Calculated properties

rVV10 predicts that Cl substituting for S (site 3 of 3) in Ti2Pt2S3Se5 (Pm) (8.33% Cl) has an electronic DOS in a window of about ±0.4 eV centered on the Fermi energy of 0.397 states/eV per atom.

HISS predicts that P_N in AlTi4CN2 (No. 194) (25% P doping) has an electronic DOS in a window of about ±0.4 eV centered on the Fermi energy of 0.289 states/eV per atom.

HISS predicts that BiSc4AsSe2 (No. 10) has an electronic DOS in a window of about ±0.4 eV centered on the Fermi energy of 0.337 states/eV per atom.

r2SCAN+SOC predicts that Sn_Al (6-fold site) in Al7Ag2Y3 (No. 12) (1 in every 21 substituted) has an electronic DOS in a window of about ±0.4 eV centered on the Fermi energy of 0.315 states/eV per atom.

r2SCAN meta-GGA predicts that Ti_Co in Pt3Co (No. 221) (1 in every 8 substituted) has an electronic DOS in a window of about ±0.4 eV centered on the Fermi energy of 0.776 states/eV per atom, a spin polarization around the Fermi energy of -13.40 %, a net spin magnetization integrated over the cell of 19.97 μ_B and a highest spin magnetic moment among all atomic sites of 2.258 μ_B.

HSE06 hybrid DFT gives Pt_Hf^{0} in Al3PtHf3Ge2 (No. 157) (27-atom supercell) an electronic DOS in a window of about ±0.4 eV centered on the Fermi energy of 0.393 states/eV per atom.

OFR2 gives IrTa4 (No. 87) an electronic DOS in a window of about ±0.4 eV centered on the Fermi energy of 0.652 states/eV per atom.

DFT (PBEsol) predicts that vanadium replacing W in RuWB4 (No. 187) (1 in every 4 substituted) has an electronic DOS in a window of about ±0.4 eV centered on the Fermi energy of 0.332 states/eV per atom.